According to HSE, magnesium replacing copper in orthorhombic Cu2CdSiS4 (#31) (remark: further charges may be stable) has a charge-state transition level (0/1+) referenced to the VBM of 2.30 eV and a donor ionization energy (0/1+) of 0.04 eV. At the r2SCAN with HSE06 band edges level, nitrogen replacing selenium in tetragonal ThOSe (#129) (under the most favorable growth conditions for the defect) shows a defect formation energy E^f for a mid-gap Fermi level of 2.75 eV. At the r2SCAN+rVV10 with HSE06 band edges level, delta-GaSe shows a p-type doping limit above the VBM of -1.09 eV and an n-type doping limit below the CBM of 0.65 eV. At the r²SCAN level, the (001) surface of orthorhombic barium silicide (Ba2Si) (#62) (outermost layer Ba, subsurface Si) shows an outward displacement of the outermost Ba atoms relative to the slab centre of -0.03 Å. According to r²SCAN, the (01-11) surface of trigonal Yb2O2(CN2) (#164) (outermost layer O, subsurface N) has a specific surface energy of 0.79 J m⁻². At the r2SCAN with HSE06 band edges level, La on Ba's site in BaWTeO5F2 (P21/c) (remark: further charges may be stable) shows a 0–0 transition energy for hole capture starting from charge state 0 of 3.26 eV, a lattice relaxation energy for hole capture by the 0 charge state of 1.27 eV, an average phonon energy for hole capture in charge state 0 of 66 meV, a classical barrier ΔEb for non-radiative hole capture in the 0 charge state of 0.78 eV, a vertical emission energy for radiative hole capture by the 0 state of 1.99 eV and a FWHM at 300 K of the luminescence from hole capture by a centre of charge 0 of 0.74 eV. At the r²SCAN level, the (001) surface of orthorhombic barium silver silicide (Ba2AgSi3) (#70) (outermost layer a half-occupied layer of Ba, subsurface AgSi3) shows a tensile surface stress τ averaged over in-plane directions of 0.4 N/m. According to r²SCAN, hexagonal GeNb3O6 (#193) has a formation energy per atom of -2.22 eV/atom. At the r²SCAN level, the (10-10) hexagonal intermetallic LaPd6Ga4 surface (#187) (outermost layer 2 Pd, subsurface Ga, Ga, 2 Pd and Pd and, on the other side, outermost layer La, subsurface Pd) shows a mean surface energy γ of 1.43 J m⁻² and an average isotropic surface stress (positive = tensile) of 1.0 N/m. At the HSE level, zirconium replacing terbium in trigonal Tb2SiCl2 (#164) (remark: 4f levels left out) shows a charge-state transition level (0/1+) referenced to the VBM of 0.19 eV and a donor ionization energy (0/1+) of 0.00 eV. According to r2SCAN+U, the (10-2) monoclinic BaFe2(SeO3)4 surface (#13) (outermost layer a half-occupied layer of Fe, subsurface Se, from the bulk band edges) has a CBM depth below vacuum of 3.84 eV. At the r2SCAN with HSE06 band edges level, a platinum vacancy defect in orthorhombic PtP2O6 (#53) (remark: further charges may be stable) shows a number of unpaired electrons (q = -1) of 1 and a number of unpaired electrons (q = -2) of 0.00. At the HSE level, the (103) Ruddlesden–Popper Li2La2Ti3O10 surface (outermost layer a half-occupied layer of TiO, subsurface O, from the bulk band edges) shows a CBM depth below vacuum of 3.13 eV. At the HSE level, a disordered solid solution of ZnO0.929Se0.071 (#186) shows a calculated bandgap of 1.73 eV. According to r2SCAN with HSE06 band edges, fluorine replacing oxygen in lutetium aluminum garnet (Lu3Al5O12) (remark: further charges may be stable) has a number of unpaired electrons (q = +1) of 0.00 and a number of unpaired electrons (q = 0) of 1. According to r2SCAN with HSE06 band edges, interstitial H in Ba3SrSb2O9 (P-1) (in the growth that favours it most) has an energy of formation for net charge +1 with the electron chemical potential at the VBM of -2.18 eV and an energy of formation for net charge -1 with the electron chemical potential at the VBM of 5.27 eV. At the r2SCAN with HSE06 band edges level, silicon replacing oxygen in polar orthorhombic HfO2 (#29) (Wyckoff position 4a (0.13, 0.43, 0.36)) (remark: further charges may be stable) shows a spectral width of the emission at T = 300 K (e⁻ capture, initial q = +3) of 0.63 eV. At the r2SCAN+U level, the (01-12) surface of rhombohedral chromium molybdenum fluoride (CrMoF6) (#148) (outermost layer F, subsurface 2 F, from the bulk band edges) shows a CBM depth below vacuum of 5.50 eV. According to r²SCAN, the (001) monoclinic Ba2ZnSi2O7 surface (#15) (outermost layer O, subsurface Ba and SiO) has a filled surface-state position with respect to the VB maximum of 0.81 eV, a lowest empty surface level below the bottom of the conduction band of 0.28 eV and a tensile surface stress τ averaged over in-plane directions of 0.3 N/m. According to r²SCAN, the (001) surface of tetragonal titanium platinum bismuth antimonide (Ti3Pt4Bi2Sb2) (#121) (outermost layer a half-occupied layer of TiBi2, subsurface 2 Pt, from the bulk band edges) has a valence band maximum below the vacuum level of 4.32 eV. At the r²SCAN level, Ca as a dilute alloying solute in WC-type MoP (remark: it replaces Mo; with a chemical potential of -1.16 eV for the replaced atom) shows a solution energy relative to the elemental solute of 0.46 eV. At the r2SCAN with HSE06 band edges level, an oxygen self-interstitial in orthorhombic barium strontium oxide (Ba3SrO4) (#65) (remark: further charges may be stable) shows a charge-state transition level (2-/0) referenced to the VBM of 2.07 eV and a charge-state transition level (2-/0) under the CBM of 1.33 eV. According to r2SCAN+rVV10, MnSeS (R3m) has a layer thickness d (between outermost atomic centres) of 2.78 Å, a monolayer strain on release from the crystal of 0.0 %, a centre-to-centre layer separation in the crystal of 5.90 Å and a closest atomic contact between neighboring layers of 3.68 Å. At the r²SCAN level, the (010) surface of monoclinic titanium niobium oxide (TiNb2O7) (#8) (outermost layer TiNb2O7, subsurface TiNb2O7) shows a specific surface energy of 0.96 J m⁻². At the r²SCAN level, the (10-10) surface of La3CrWO6S3 (P63/m) (ending in half a plane of Cr over S) shows an outward displacement of the outermost Cr atoms relative to the slab centre of -0.23 Å. According to r2SCAN with HSE06 band edges, an oxygen vacancy defect in K2NiF4-type Ca2SiO4 (#139) (Wyckoff 4c, x = 0, y = 0.5, z = 0) (remark: further charges may be stable) has a 0–0 transition energy for hole capture starting from charge state +1 of 3.30 eV, a lattice relaxation energy for hole capture by the +1 charge state of 1.35 eV, an average phonon energy for hole capture in charge state +1 of 76 meV, a lower bound on the Huang–Rhys factor S for hole capture in charge state +1 of 17.7, a classical barrier ΔEb for non-radiative hole capture in the +1 charge state of 0.71 eV and a vertical emission energy for radiative hole capture by the +1 state of 1.95 eV. According to r²SCAN, the (0001) surface of hexagonal lithium niobium oxide (LiNbO2) (#194) (outermost layer a half-occupied layer of Li, subsurface O) (remark: The ionisation energy lies outside the usual range, so it may be wrong) has an outward displacement of the outermost Li atoms relative to the slab centre of -0.39 Å. According to r2SCAN+rVV10 with HSE06 band edges, Se vacancy in Ag2CdGeTe2Se2 (Fmm2) (in the growth that favours it most) (remark: further charges may be stable) has an energy of formation for net charge 0 with the electron chemical potential at the VBM of 1.51 eV. At the r2SCAN+rVV10 level, tetragonal cadmium gallium tin arsenide (CdGa2SnAs4) (#121) shows a formation energy per atom of -0.29 eV/atom. According to r2SCAN+U, the (10-10) surface of CsV(SO4)2 (P-3) (ending in O over SO) has a specific surface energy of 0.38 J m⁻². According to r²SCAN, the (0001) surface of TiGe2 (P6222) (ending in TiGe2 over TiGe2) has a tensile surface stress τ averaged over in-plane directions of 2.2 N/m. At the r2SCAN with HSE06 band edges level, F on S's site in Hf2N2S (Immm) shows a number of unpaired electrons (q = +1) of 0.00, a number of unpaired electrons (q = 0) of 1 and a number of unpaired electrons (q = -1) of 0.00.